DFT results

We ran r2SCAN on ordered inverse spinel magnesium orthotitanate (temperature: 300) and found that its κL along the highest-κ direction at room temperature (r2SCAN, BTE) is 12.87 W m-1 K-1, its directionally averaged lattice thermal conductivity κl at room temperature for a monoisotopic composition (Peierls–Boltzmann equation, r2SCAN) is 12.48 W m-1 K-1, its four-phonon contribution to the total scattering rate of heat-carrying phonons at room temperature (BTE, r2SCAN) is 3 % and its thermal-conductivity-weighted median phonon mean free path at room temperature from r2SCAN BTE calculations is 96.4 nm.

When ordered Rb0.5K0.5Br (space group Fm-3m, #225) (temperature: 300) is calculated with r2SCAN+rVV10, the κL along the highest-κ direction at room temperature (r2SCAN, BTE) is 1.02 W m-1 K-1, the smallest principal value of the lattice thermal conductivity tensor at room temperature from the Boltzmann transport equation with r²SCAN is 1.02 W m-1 K-1, the κL anisotropy (max/min) at room temperature from the r²SCAN phonon BTE is 1.00, the directionally averaged lattice thermal conductivity κl at room temperature for a monoisotopic composition (Peierls–Boltzmann equation, r2SCAN) is 1.03 W m-1 K-1, the average phonon broadening relative to mode frequency at room temperature from the BTE with the r2SCAN functional is 6.1 % and the thermal-conductivity-weighted median phonon mean free path at room temperature from r2SCAN BTE calculations is 4.9 nm.

We ran r2SCAN on Cs2SnTe5 (space group I4/mcm, #140) (temperature: 300) and found that its κL along the highest-κ direction at room temperature (r2SCAN, BTE) is 0.71 W m-1 K-1, its smallest principal value of the lattice thermal conductivity tensor at room temperature from the Boltzmann transport equation with r²SCAN is 0.31 W m-1 K-1, its κL anisotropy (max/min) at room temperature from the r²SCAN phonon BTE is 2.29, its directionally averaged lattice thermal conductivity κl at room temperature for a monoisotopic composition (Peierls–Boltzmann equation, r2SCAN) is 0.44 W m-1 K-1, its mean relative phonon linewidth at room temperature (r2SCAN) is 4.0 % and its r2SCAN coherence fraction κC/(κP + κC) at room temperature is 22 %.

When CdBeF4 (space group I41/a, #88) (temperature: 300) is calculated with r2SCAN, the κL along the highest-κ direction at room temperature (r2SCAN, BTE) is 4.01 W m-1 K-1, the smallest principal value of the lattice thermal conductivity tensor at room temperature calculated with the r²SCAN functional is 2.66 W m-1 K-1, the lattice thermal conductivity anisotropy κ_max/κ_min at room temperature (r2SCAN) is 1.5, the directionally averaged lattice thermal conductivity κl at room temperature for a monoisotopic composition (Peierls–Boltzmann equation, r2SCAN) is 3.58 W m-1 K-1, the average phonon broadening relative to mode frequency at room temperature from the BTE with the r2SCAN functional is 2.8 % and the proportion of κL due to wave-like phonon tunnelling at room temperature (Boltzmann equation, r2SCAN) is 11 %.

We ran r2SCAN+rVV10 on RaB2S4 (space group C2/c, #15) (temperature: 300) and found that its κL along the highest-κ direction at room temperature (r2SCAN, BTE) is 13.34 W m-1 K-1, its vdW-corrected r2SCAN phonon thermal conductivity κph in the direction of poorest heat conduction at room temperature is 1.92 W m-1 K-1, its lattice thermal conductivity anisotropy κ_max/κ_min at room temperature (dispersion-corrected r2SCAN) is 7.0, its directionally averaged lattice thermal conductivity κl at room temperature for a monoisotopic composition (Peierls–Boltzmann equation, r2SCAN) is 6.03 W m-1 K-1, its mean relative phonon linewidth at room temperature (dispersion-corrected r2SCAN) is 1.7 % and its proportion of κL due to wave-like phonon tunnelling at room temperature (Boltzmann equation, r2SCAN) is 2 %.

When CsSbO2 (space group C2/c, #15) (temperature: 300) is calculated with r2SCAN, the κL along the highest-κ direction at room temperature (r2SCAN, BTE) is 2.50 W m-1 K-1, the smallest principal value of the lattice thermal conductivity tensor at room temperature from the Boltzmann transport equation with r²SCAN is 0.58 W m-1 K-1, the κL anisotropy (max/min) at room temperature from the r²SCAN phonon BTE is 4.34, the directionally averaged lattice thermal conductivity κl at room temperature for a monoisotopic composition (Peierls–Boltzmann equation, r2SCAN) is 1.38 W m-1 K-1, the average phonon broadening relative to mode frequency at room temperature from the BTE with the r2SCAN functional is 4.0 % and the proportion of κL due to wave-like phonon tunnelling at room temperature (Boltzmann equation, r2SCAN) is 10 %.

We ran r2SCAN+rVV10 on K2TlBi2 (space group Pnma, #62) (temperature: 300) and found that its κL along the highest-κ direction at room temperature (r2SCAN, BTE) is 0.28 W m-1 K-1, its directionally averaged lattice thermal conductivity κl at room temperature for a monoisotopic composition (Peierls–Boltzmann equation, r2SCAN) is 0.24 W m-1 K-1, its four-phonon contribution to the total scattering rate of heat-carrying phonons at room temperature (BTE, r2SCAN) is 12 %, its thermal-conductivity-weighted median phonon mean free path at room temperature from r2SCAN BTE calculations is 11.6 nm, its κph,a (300 K, r2SCAN BTE) is 0.23 W m-1 K-1 and its lattice thermal cond. κ_latt ∥ b (T = 300 K, r2SCAN, Boltzmann eq.) is 0.28 W m-1 K-1.

We ran r2SCAN on KYO2 (space group R-3m, #166) (temperature: 300) and found that its κL along the highest-κ direction at room temperature (r2SCAN, BTE) is 10.95 W m-1 K-1, its directionally averaged lattice thermal conductivity κl at room temperature for a monoisotopic composition (Peierls–Boltzmann equation, r2SCAN) is 8.91 W m-1 K-1, its four-phonon contribution to the total scattering rate of heat-carrying phonons at room temperature (BTE, r2SCAN) is 9 % and its thermal-conductivity-weighted median phonon mean free path at room temperature from r2SCAN BTE calculations is 18.7 nm.